Simulation summary

Within DFT-HSE06, Na on Sr's site next to Sc on Ti's site in tetragonal SrTiO3 [I4/mcm] (charge -1, spin 1/2, about C1 symmetry, nucleus: Sr with 12 O at 2.63 to 2.88 Å, 2.87 Å from the atom with the most spin) (remark: this charge is never the stable one; some of the distortion may be the host's own) is found to have a ⁸⁷Sr QCC (eQV_zz/h) of 6.26 MHz, a quadrupolar asymmetry parameter η_Q of 0.39, a spin density integrated over the atom's Voronoi cell of -0.002 electrons, a PAW-sphere s spin population of the atom of -0.002 electrons and a d-orbital spin population in the atom's PAW sphere of -0.002 electrons.

The etch step (*Si)SiF3 + Cl(g) → *Si• + SiClF3(g) (Cl• breaking the last Si-Si back bond; once the site has reacted with 2 F2) on (111) surface of silicon with one F atop every top-layer Si atom (1.15 nm² surface cell) was studied in HSE06-D3(BJ)//r²SCAN+rVV10 (remark: not checked against measurements; an adsorbed atom starts beneath the surface; without the halogen atom's spin-orbit coupling), where its adsorption energy before reaction (negative if bound) equals -0.07 eV and its energy of the separated products relative to the separated reactants equals -2.82 eV.

Within DFT-HSE06, N on B's site in h-BN [P63/mmc] (at the measured lattice, charge +1, spin 1/2, about D3h symmetry, nucleus: N with 3 B at 1.42 to 1.46 Å, 2.89 Å from the atom with the most spin, mean of 3 alike) is found to have a l = 1 component of the spin population in the atom's PAW sphere of 0.018 electrons.

Within RPBE//rev-vdW-DF2, the reaction [CoCl2]2(g) + 8 SiHCl3(g) → Co2Si(s) + 7 SiCl4(g) + 4 H2(g) (remark: this method missed its lab check, putting depositions too far uphill) is found to have a ZPE-uncorrected reaction energy (electronic energies only) of -4.12 eV, a free energy of reaction, ΔG_r, at 200 °C and a partial pressure of 1 bar for each gas of -4.25 eV, a free energy of reaction, ΔG_r, at 300 °C and a partial pressure of 1 bar for each gas of -4.25 eV and a free energy of reaction, ΔG_r, at 400 °C and a partial pressure of 1 bar for each gas of -4.24 eV.

Within TASK on r²SCAN geometries, hexagonal wurtzite CdSe (P6₃mc) containing 4.9×10²⁰ Ga per cm³ on Cd sites, 2.78% of them (ordered doping with neutral centers, lattice parameters constrained to undoped r2SCAN+rVV10 values, excluding spin-orbit coupling) (remark: not checked against measurements) is found to have a number of free electrons donated by each dopant atom of 1.

Within ωB97M-V//ωB97X-D3(BJ), the reactant complex of the gas-phase insertion NbH3Cp2 + SiCl2 → NbH2(SiHCl2)Cp2 (singlet) (remark: not checked against measurements) is found to have a H_rel (298 K, separated reactants as zero) of -74.8 kJ/mol.

the elementary step Al(C2H5)2Cl* + * → Al(C2H5)2* + Cl* on Ni2Al3(10-11) with Al termination was studied in harmonic transition-state theory on rev-vdW-DF2 (remark: this method missed its lab check on barriers), where its log10(k_1/s⁻¹), forward step, T = 200 °C equals 9.1, its log10(k_1/s⁻¹), forward step, T = 300 °C equals 9.6, its log10(k_1/s⁻¹), forward step, T = 400 °C equals 10.0, its log10 of the reverse reaction rate per site in s⁻¹ at unit coverages and 300 °C equals 8.6 and its log₁₀ of the surface reaction probability per collision from the gas phase at 300 °C equals 0.0.

Sr/Ta co-substituted Pca2₁ ZrO2 (Sr on 6.25% of cation sites, Ta on 12.5% of cation sites) (σ = 0, Zr26Ta4Sr2O64 SQS (one configuration), monodomain, direction 1 = longest axis, direction 3 = +P defined from the fluorite structure) was studied in r²SCAN+rVV10, where its frozen-ion piezoelectric constant e33 equals 0.61 C/m², its internal-strain contribution to the piezoelectric constant e33 equals -2.01 C/m² and its elastic constant C33 without internal-strain relaxation equals 428 GPa.

The B-Mg pair (B_Si–Mg_Si) in 4H-carborundum [P63mc] (4H host, -1 charge state, spin-1 center on two quasi-cubic Si sites, symmetry close to C1) was studied in DFT-HSE06 (remark: such values missed their lab check; the ground state is unsure; not corrected for spin contamination), where its D_SS equals -2167 MHz and its magnitude of the transverse zero-field splitting from dipolar spin-spin coupling alone equals 593 MHz.

The Be-F pair (Be_Ga–F_O) in monoclinic gallia (charge +1, at a 4-fold site of Ga and a 3-fold site of O, C1 symmetry, atom: the defect's Be, with 3 O and 1 F as neighbours) was studied in DFT-r2SCAN (remark: a nearby empty level may soften the modes too much), where its largest principal self-force constant with all other atoms frozen equals 17.6 eV/Å², its second-largest eigenvalue of the single-atom Hessian (all other atoms frozen) equals 11.1 eV/Å² and its on-site IFC (softest axis, other atoms fixed) equals 5.64 eV/Å².

the acid–base equilibrium [Ti(NH3)(H2O)5]³⁺ ⇌ H⁺ + [Ti(NH3)(OH)(H2O)4]²⁺ in aqueous medium was studied in PBE0-D3(BJ)/SMD//B3LYP-D4 with 12 explicit outer waters (remark: the same calculation in ωB97M-V/SMD missed its lab check; the method's mean absolute error on like measurements is 2.2 log units), where its pKa value at 25 °C equals -0.8.

CF2C(O)O adsorbed on the Rh (100) facet was studied in rev-vdW-DF2, where its d_min(O–Rh), adsorbate O to surface Rh equals 2.10 Å, its d_min(C–Rh), adsorbate C to surface Rh equals 2.05 Å, its r_max(O–C), adsorbate-internal bonds equals 1.32 Å, its internal C-C bond length of the adsorbate equals 1.51 Å and its carbon–fluorine bond length in the adsorbate equals 1.36 Å.

heavily Be-doped GaAlAs2 (P-4m2) with 6.25% substitution on the Al sublattice (6.8×10²⁰ cm⁻³) (ordered alloy, neutral dopants in a periodic supercell, undoped r2SCAN lattice parameters, without SOC) was studied in TASK on r²SCAN geometries (remark: not checked against measurements), where its E_V(doped) − E_V(undoped) with the host cores aligned equals 0.086 eV, its retained spectral weight at the valence band maximum (VBM) equals 99 %, its VBM weight on Be equals 0.6 %, its conduction-band shift ΔE_c relative to the undoped crystal, aligned at the host cores equals 0.045 eV, its CBM spectral weight equals 100 % and its CBM weight on Be equals 0.3 %.

the elementary step MoI4* → MoI3* + I* on H-covered Mo(110) with 10.7 preadsorbed H atoms per nm² (surface cell area 1.12 nm²) was studied in harmonic transition-state theory on optB88-vdW//rev-vdW-DF2 (remark: the same calculation in rev-vdW-DF2 missed its lab check on clean surfaces' barriers; it may split as it lands; the barrier may be too high, as the path starts above the reactants' lowest state; may be too fast, as any rise to the separated fragments isn't counted), where its log10(k_1/s⁻¹), forward step, T = 200 °C equals 3.8, its log10(k_1/s⁻¹), forward step, T = 300 °C equals 5.3 and its log10(k_1/s⁻¹), forward step, T = 400 °C equals 6.3.

Within LAK on r²SCAN geometries, an O atom (bonded to 1 In, 1 Ga and 1 Zn; 3.35 Å from the defect) at interstitial H (charge +1; as a hydroxyl; nearest metals Ga at 2.4 Å, Ga at 2.6 Å, Ga at 2.8 Å, In at 3.1 Å and Zn at 3.1 Å) in amorphous In-Ga-Zn oxide (In:Ga:Zn = 2:1:1) (remark: such values missed their lab check; a learned potential made the glass) is found to have an oxygen-17 quadrupolar coupling C_Q of 3.85 MHz.

A surface Pt atom (bonded to 9 Pt, and to 2 C of the adsorbate; 0.1 Å above the adsorbate-free surface's top heavy atom; one of 2 alike) beside intact adsorbed aniline on uncovered (111) face of platinum (coverage 0.94 × 10¹⁴ cm⁻²) was studied in RPBE ΔSCF on r²SCAN+rVV10 geometries (remark: its lab check passed, but had no case like this), where its Pt 4f7/2 core-level binding energy relative to E_F (calibrated against one experimental peak) equals 71.48 eV and its Pt 4f7/2 core-level shift with respect to the substrate line equals 0.42 eV.